Computed values

Q: What does r2SCAN+rVV10 give for the band of the bend of OH bonded to Si (mixed with the Si-O stretch of OH bonded to Si; the lower in wavenumber of 2 such; one mode per cell) at the reacting site before the step O-HfCl3* + NH3 → O-HfCl2(NH2)* + HCl (earlier: HfCl4 binds at O-H and loses Cl as HCl) on low-cristobalite SiO₂(101) (single-silanol coverage: 4.9 nm⁻²) (1.6 nm² cell) (remark: such values missed their lab check in r2SCAN+rVV10)?
A: The band position (harmonic approximation) is 874 cm^-1.